Computed values

Formula & Case & Theory & Remark & Result \\
\hline
amorphous mixed oxide of indium, gallium and zinc in the atomic proportions 2:3:1 & O atom (bonded to 2 Ga and 1 Zn; 3.31 Å from the defect) at an O vacancy (charge +2; the missing O was bonded to 2 In and 1 Ga; nearest metals In at 1.7 Å, Ga at 2.1 Å, In at 2.5 Å, Ga at 2.8 Å and Zn at 3.0 Å) & HSE06 on r2SCAN geometries & such values missed their lab check; a learned potential made the glass; includes a lasting rearrangement of the glass & ¹⁷O QCC (C_Q) 5.88 MHz \\
Ga-Zn-O in the amorphous phase (Ga:Zn at. ratio 2:1) & O atom (bonded to 2 Ga and 1 Zn; 3.21 Å from the defect) at an O vacancy (charge 0; the missing O was bonded to 2 Ga and 1 Zn; nearest metals Ga at 1.4 Å, Ga at 1.7 Å, Zn at 2.3 Å, Ga at 3.1 Å and Ga at 3.1 Å) & r²SCAN & such values missed their lab check; a learned potential made the glass & ¹⁷O QCC (C_Q) 5.12 MHz; electric-field-gradient (EFG) asymmetry η 0.14 \\
Ga-Zn-O in the amorphous phase (Ga:Zn at. ratio 5:1) & O atom (bonded to 3 Ga at 1.87 to 1.92 Å), defect-free quenched configuration #6 & HSE06 on r2SCAN geometries & such values missed their lab check; a learned potential made the glass & ¹⁷O QCC (C_Q) 6.34 MHz \\